DFT results

La3Mg7Sn4 in C2/m by r2SCAN+rVV10 → total magnetic moment per atom 0.0 Bohr magnetons per atom
CuPd5Te8 in F-43m by r2SCAN meta-GGA → ΔE_f -0.3 eV/atom
Sc2Zr4N3 in P4_2/mnm by r2SCAN meta-GGA → average volume per atom 16 A^3/atom
Ba3FeN3 in P6_3/m by r2SCAN meta-GGA → density 5.36 g/cm³, decomposition energy (negative if stable) -55 meV per atom
Ru2Ir in Cmcm by r2SCAN meta-GGA → total magnetic moment per atom 0.0 Bohr magnetons per atom
Na2AgAlP2 in Ibam by r2SCAN+rVV10 → average volume per atom 19 A^3/atom
KCu3ZnAs2 in P2/m by r2SCAN meta-GGA → average volume per atom 18 A^3/atom
ZrAl4C4 in P-3m1, Ge at infinite dilution by r2SCAN meta-GGA → enthalpy of solution of Ge substituting for C 1.69 eV, ΔH_sol(Ge on C site) at saturation 1.69 eV, ΔV per Ge-for-C substitution 15.5 Å³
Sr7PbTa16O48(20-1) surface in Cm by r2SCAN meta-GGA → surface energy σ 1.1 J m-2
In3AlAs4 in I-42m by r2SCAN+rVV10 → K_0 64 GPa
Hg16Cd16O31Te in Cm by r2SCAN meta-GGA → total magnetic moment per atom 0.0 Bohr magnetons per atom
BiInS2 in P4/nmm by HSE06 hybrid DFT → average volume per atom 27 A^3/atom